{"formula": "Al(Me-amd)I2 adsorbed on Al/Cu-terminated η2-CuAl(001) (axes b < c < a)", "case": "Me-amd: N,N'-dimethylacetamidinate", "xc": "detailed balance with unit sticking on optB88-vdW//rev-vdW-DF2", "remark": "the same calculation in rev-vdW-DF2 missed its lab check on binding energies", "common logarithm of the desorption rate coefficient k_des in s⁻¹ at 200 °C": -9.1, "common logarithm of the desorption rate coefficient k_des in s⁻¹ at 300 °C": -3.7, "common logarithm of the desorption rate coefficient k_des in s⁻¹ at 400 °C": 0.0}
{"formula": "aluminum", "sg": "Fm-3m", "case": "Cu impurity on the (111) surface, unreconstructed, with the B step (close-packed, with a triangular microfacet), on the vicinal (332) surface with terraces 13.1 Å wide, one Cu per 8.5 Å of step, relative to Cu in place of a top-layer Al atom in the terrace's middle", "xc": "r2SCAN+rVV10 on rescaled PBEsol geometries", "remark": "not checked against measurements", "relative energy of the solute on a step-edge Al lattice site [eV]": -0.15, "site energy for substitution of a top-layer Al atom at the foot of the step [eV]": 0.08, "site energy as a step-attached adatom (extra Al atom referenced to the bulk) [eV]": 0.14, "site energy as a terrace adatom (extra Al atom referenced to the bulk) [eV]": 1.14}
{"formula": "amorphous Ga2O3", "case": "reaction Ga-O + HBr → Ga-Br + H-O of one molecule with one Ga-O bond, at one 2.01 Å bond picked as typical, with the attacked Ga bonded to 6 O, and the leaving O to 3 Ga at angles of 112° and 136° to the bond", "xc": "r2SCAN+rVV10", "remark": "this method missed its lab check on reaction energies; a learned potential made the glass; other bonds change too; the search is unsure in glasses with a metal; the molecule falls apart with no barrier; includes a lasting rearrangement of the glass", "reaction free energy (25 °C, 1 bar of each gas) [eV]": 2.51, "reaction free energy (400 °C, 1 bar of each gas) [eV]": 3.14, "reaction free energy (900 °C, 1 bar of each gas) [eV]": 3.94}
{"formula": "the aqueous cleavage of the Si-Si bond of SiH(SiH3)2-SiH3 (a cluster model of silicon) by OH⁻", "case": "4 further explicit waters, etchant at 1 mol/L, associative path", "xc": "DLPNO-CCSD(T)/CBS//B3LYP-D4 plus ωB97M-V/SMD solvation", "remark": "this method missed its lab check; the change with temperature is unreliable", "decadic logarithm of the Eyring–Polanyi rate per bond in s⁻¹ at 80 °C with etchant at 1 mol dm⁻³": 1.7}
{"formula": "bare Ti(0001)", "case": "surface Ti atom (bonded to H and 9 Ti, and to Si of the adsorbate; 0.1 Å above the adsorbate-free surface's top heavy atom) beside the adsorbed product of the step SiH4 → SiH3* + H*, coverage 0.84 per nm²", "xc": "RPBE ΔSCF on r2SCAN+rVV10 geometries", "remark": "its lab check passed, but had no case like this; the product may have lower forms", "Ti 2p3/2 core-level binding energy relative to E_F (calibrated against one experimental peak) [eV]": 453.62, "ΔE_B(Ti 2p3/2) relative to the substrate line [eV]": -0.12}
{"formula": "solid Fe(C7H8BO2)(C5H5) (C7H8BO2 has SMILES c1cc[c-](B2OCCO2)c1)", "case": "molecular crystal, space group P212121, 4 formula units per primitive cell", "xc": "r2SCAN-D4//rev-vdW-DF2", "remark": "the same calculation in rev-vdW-DF2 missed its lab check on differences between like compounds; melting and decomposition are ignored; this method overstates metal-organics' vapor pressures, on average over tenfold", "log10 VP (Pa, 25 °C)": -0.5, "log10 VP (Pa, 75 °C)": 1.9, "log10 VP (Pa, 125 °C)": 3.8, "log10 VP (Pa, 175 °C)": 5.2, "temperature giving 1 Torr saturation vapor pressure over the solid [K]": 353}
{"formula": "wurtzite AlN", "sg": "P63mc", "case": "Ga on Al's site next to Ge on Al's site, charge 0, spin 1/2, about Cs symmetry, nucleus: N with 4 Al at 1.88 to 1.89 Å, 4.8 Å from the atom with the most spin", "xc": "PBEsol on HSE06 geometries", "remark": "this charge is never the stable one", "e²Qq/h (¹⁴N) [MHz]": -0.11, "integrated spin magnetization in the atom's Voronoi volume [electrons]": 0.012}
{"formula": "a single O adatom on bare GaAs(110)", "xc": "transition-state theory on rev-vdW-DF2 with r2SCAN+rVV10's prefactor", "remark": "the same calculation in r2SCAN+rVV10 missed its lab check on barriers; the saddle lies beneath the surface", "adatom hop rate per path along the second-easiest diffusion direction at 25 °C [s⁻¹]": 1.1e-18, "adatom hop rate per path along the second-easiest diffusion direction at 100 °C [s⁻¹]": 1.7e-12, "adatom hop rate per path along the second-easiest diffusion direction at 250 °C [s⁻¹]": 2.1e-05, "adatom hop rate per path along the second-easiest diffusion direction at 400 °C [s⁻¹]": 0.17}
{"formula": "cubic yttrium(III) oxide", "sg": "Ia-3", "case": "defect pair of nitrogen at the oxygen position and germanium at the yttrium position, charge +1, spin 1/2, on the Y site with 6 O at a mean 2.28 Å, about C1 symmetry, nucleus: N with 1 Ge at 1.86 Å and 3 Y at 2.54 to 2.64 Å, part of the defect and with the most spin", "xc": "DD-PBE0 on HSE06 geometries", "¹⁴N isotropic hyperfine coupling constant [MHz]": 22.8, "dipolar hyperfine coupling T of ¹⁴N (A∥ = A_iso + 2T) [MHz]": 38.2, "integrated spin magnetization in the atom's Voronoi volume [electrons]": 0.871}
{"formula": "zincite (zinc(II) oxide)", "case": "selenium at the oxygen position, net spin 0 μB at charge +2 and 1 μB at charge +1", "xc": "HISS", "remark": "one vibration describes it poorly; such values missed their lab check", "energy of the effective phonon mode at charge +2, 1D configuration coordinate for the +2/+1 transition [meV]": 46, "energy of the effective phonon mode at charge +1, 1D configuration coordinate for the +2/+1 transition [meV]": 30}
{"formula": "α-cristobalite SiO2(101) with 4.9 NH2 per 100 Å²", "case": "etch step (*O)3SiF + HF(g) → (*O)2SiF2 + *OH (HF breaking the Si-O back bond), 1.63 nm² cell", "xc": "transition-state theory on HSE06-D3(BJ)//r2SCAN+rVV10", "remark": "r2SCAN+rVV10 missed its lab check on barriers; the surface is metastable, as it has a lower form", "decadic logarithm of the barrier-crossing frequency per vacant site in s⁻¹ from the gas at 1 Torr and 25 °C": -12.5, "decadic logarithm of the barrier-crossing frequency per vacant site in s⁻¹ from the gas at 1 Torr and 250 °C": -6.1, "decadic logarithm of the barrier-crossing frequency per vacant site in s⁻¹ from the gas at 1 Torr and 600 °C": -2.6, "log10 of the rate constant in s⁻¹ for passage from the adsorbed state through the TS at 25 °C": -12.4, "log10 of the rate constant in s⁻¹ for passage from the adsorbed state through the TS at 250 °C": -1.8, "log10 of the rate constant in s⁻¹ for passage from the adsorbed state through the TS at 600 °C": 3.9}
{"formula": "rutile GeO2", "sg": "P42/mnm", "case": "Os on Ge's site, charge +1, spin 3/2, about D2h symmetry, nucleus: Ge with 6 O at 1.87 to 1.95 Å, 3.48 Å from the atom with the most spin, mean of 4 alike", "xc": "DD-PBE0 on HSE06 geometries", "remark": "the ground state is unsure", "⁷³Ge NQCC (eQV_zz/h) [MHz]": 19.6, "integrated spin magnetization in the atom's Voronoi volume [electrons]": 0.003}